Computed values

polar orthorhombic HfO$_{2}$ [No. 29], tantalum–nitrogen complex (Ta$_\text{Hf}$–N$_\text{O}$), charge +1, spin 1/2, on the O site with 3 Hf at a mean 2.10 Å, about C1 symmetry, nucleus: Ta with 1 N at 2.00 Å and 6 O at 2.02 to 2.15 Å, part of the defect, 2.0 Å from the atom with the most spin by DD-PBE0 on HSE06 geometries (remark: transition-metal guests' couplings missed their lab check; the electron may be partly the host's own; the isotropic part lacks core polarization) => axial component b of the ¹⁸¹Ta hyperfine tensor (A∥ = A$_{iso}$ + 2b) 2.33 MHz
HfZrO4 [Pc], Ta on Hf's site next to Y on Zr's site, polar orthorhombic phase, Hf and Zr in alternate (001) planes, charge -1, spin 1/2, about C1 symmetry, nucleus: Ta with 7 O at 1.95 to 2.29 Å, part of the defect and with the most spin by r2SCAN on HSE06 geometries (remark: transition-metal guests' couplings missed their lab check; the orbital term is left out, and may be large; the isotropic part lacks core polarization; in a test radical the isotropic part was over 25% off the all-electron value) => axial component b of the ¹⁸¹Ta hyperfine tensor (A∥ = A$_{iso}$ + 2b) -58.5 MHz
monoclinic ZrO$_{2}$ [No. 14], tantalum–aluminum complex (Ta$_\text{Zr}$–Al$_\text{Zr}$), charge -1, spin 1/2, about C1 symmetry, nucleus: Ta with 7 O at 2.02 to 2.23 Å, part of the defect and with the most spin by HSE06 hybrid DFT (remark: transition-metal guests' couplings missed their lab check; the orbital term is left out, and may be large; the isotropic part lacks core polarization; in a test radical the isotropic part was over 25% off the all-electron value) => axial component b of the ¹⁸¹Ta hyperfine tensor (A∥ = A$_{iso}$ + 2b) 71.6 MHz
tetragonal rutile SnO$_{2}$, tantalum–gallium complex (Ta$_\text{Sn}$–Ga$_\text{Sn}$), charge +1, spin 1/2, about Cs symmetry, nucleus: Ta with 6 O at 1.90 to 2.06 Å, part of the defect, 4.83 Å from the atom with the most spin by HSE06 hybrid DFT (remark: transition-metal guests' couplings missed their lab check; the isotropic part lacks core polarization; in a test radical the isotropic part was over 25% off the all-electron value) => axial component b of the ¹⁸¹Ta hyperfine tensor (A∥ = A$_{iso}$ + 2b) 0.08 MHz